Simulation summary

At the DD-RSH-CAM level, H vacancy in C2H9BKN (space group P21/c) (site 4e at 0.1 0.54 0.23) (remark: further charges may be stable) shows an E(+/0) - E_VBM of 4.24 eV, an E_CBM - E(+/0) of 3.27 eV, an E(0/-) - E_VBM of 6.29 eV and an E_CBM - E(0/-) of 1.22 eV.
According to r2SCAN+rVV10, the (110) surface of Rb2CuBr2Cl2 (space group Cmce) (ending in half a plane of Cl over half a plane of Br, half a plane of Rb, half a plane of Cu, half a plane of Rb, half a plane of Br, half a plane of Cl and Cl) has an isotropic surface stress f (tensile positive) of 0.2 N/m.
According to r2SCAN+rVV10, a V_Pt^{0} center in 1T-PtSe2 (space group P-3m1) (under platinum-rich conditions) has an unrelaxed E_form of 3.53 eV and a change in total magnetization of 0.0 μ_B.
At the r2SCAN+U level, a V_F^{0} center in Ruddlesden–Popper FFeO3Sr2 (under fluorine-rich conditions) (remark: ends as O on F's site beside a vacancy of O) shows a change in total magnetization of 1 μ_B.
According to r²SCAN, Ba2O6ReSm (1 1 1) (space group Fm-3m) (outermost layer Sm, subsurface Ba) has an E_vac − E_F of 2.74 eV.
According to r2SCAN+rVV10 with HSE06 band edges, a Li_Mg center in ordered Mg0.75Hg0.25Te (space group P-43m) (optimal growth conditions for forming the defect) has a defect formation enthalpy with the Fermi energy at midgap of 0.43 eV.
At the HSE06 level, a V_S center in Ag2AlBS4 (space group I-4) (remark: further charges may be stable) shows an E(2+/0) - E_VBM of 0.95 eV, an E_CBM - E(2+/0) of 2.28 eV, an E(0/-) - E_VBM of 2.54 eV and an E_CBM - E(0/-) of 0.69 eV.
According to DD-RSH-CAM, interstitial Ru in Pb2ZrTiO6 (space group R3m) (remark: further charges may be stable) has a ZPL (h⁺ capture at q = +1) of 2.58 eV, a d_FC (hole capture, initial charge state +1) of 0.65 eV, an average vibrational quantum for hole capture by a center of charge +1 of 50 meV, a HR factor S, lower limit (h⁺ capture, charge state +1) of 13.0, a classical energy barrier for hole capture by multiphonon emission at charge +1 of 1.42 eV and an emission maximum assuming radiative hole capture by a center of charge +1 of 1.93 eV.
At the r2SCAN+rVV10 with HSE06 band edges level, a Br_Se center in 2H-Se2W (optimal growth conditions for forming the defect) shows a defect formation enthalpy with the Fermi energy at midgap of 1.59 eV.
According to r2SCAN+rVV10, the (001) surface of Ba5P4 (space group Cmce) (ending in 2 Ba over P) has a Δz of surface Ba (positive away from the slab center) of -0.20 angstrom.
At the r2SCAN with HSE06 band edges level, a V_Lu center in Ga5Lu3O12 (space group Ia-3d) shows a zero-phonon energy for electron capture at a centre of charge -2 of 3.01 eV, a Franck–Condon relaxation energy on electron trapping by the -2 charge state of 1.23 eV, an average vibrational quantum for electron capture by a centre of charge -2 of 51 meV, a Huang–Rhys factor S (lower bound, electron capture, q = -2) of 24.2, a classical NMP barrier (e⁻ capture, initial charge state -2) of 0.65 eV and a free-to-bound emission peak (radiative electron capture, initial q = -2) of 1.78 eV.
According to r²SCAN, CuFeO3SSr2 (1 0 0) (space group P4/nmm) (outermost layer CuFeO3SSr2, subsurface CuFeO3SSr2, from the bulk band edges) has an electron affinity (EA) of 2.47 eV.
At the r²SCAN level, GaPd2Zr (1 1 1) (space group Fm-3m) (outermost layer a half layer of Ga, subsurface Pd) shows a surface energy per unit area of 1.55 J m-2.
According to r²SCAN, the (0001) surface of Cr2N (space group P-31m) (ending in 2 Cr over Cr) has an E_vac − E_F of 5.14 eV. Experiment gives Cr2N (P-31m) a work function of 3.45 eV (film, ion-plasma coating, glow-discharge cleaned, contact potential difference).
At the r2SCAN+rVV10 level, ordered Mg0.5Zn0.5Se (1 0 0) (space group P-4m2) (outermost layer ZnSe, subsurface MgSe, from the bulk band edges) shows an ionisation energy of 6.48 eV.
At the HSE06 level, the (001) surface of Na4UO5 (space group I4/m) (ending in Na4UO5 over Na4UO5, from the bulk band edges) shows an ionisation energy of 5.06 eV.
At the r2SCAN with HSE06 band edges level, Ti vacancy in Ti2RhIrAs2 (space group Pm) (site 1a at 0 0 0) shows a full width at half maximum of the emission band at 300 K for electron capture at charge -3 of 0.21 eV.
At the HSE06 level, a Be_Al center in α-AlF3 (space group R-3c) (remark: further charges may be stable) shows a full width at half maximum of the emission band at 300 K for electron capture at charge 0 of 1.13 eV.
At the r2SCAN with HSE06 band edges level, a F_O center in double perovskite Ba2O6SbSc shows a full width at half maximum of the emission band at 300 K for hole capture at charge -1 of 0.75 eV.
According to r²SCAN, the (100) surface of Ba2Ga2SiO7 (space group P21) (ending in half a plane of Ba over O, from the bulk band edges) has an electron affinity (EA) of -1.10 eV.
At the r2SCAN+rVV10 level, the (001) surface of CrSnSe3 (space group P21/m) (ending in Se over Se and Sn) shows a surface energy per unit area of 0.16 J m-2.
According to r2SCAN with HSE06 band edges, a Mg_Al center in Al2BeN4Si (space group I-42m) (optimal growth conditions for forming the defect) (remark: further charges may be stable) has a formation energy at the VBM for charge state 0 of 2.76 eV and a formation energy at the VBM for charge state -1 of 4.10 eV.
According to r2SCAN+rVV10 with HSE06 band edges, a P_S center in S3Sr (space group Aea2) (4a (0, 0, 0.46)) has a number of unpaired spins in charge state +1 of 0.00, a number of unpaired spins in charge state 0 of 1 and a number of unpaired spins in charge state -1 of 0.00.
According to r²SCAN, interstitial Cl (Cl_i) diffusion in TeZn (-1 charge state) (remark: this method missed its lab check) has a 3D migration barrier of 1.08 eV.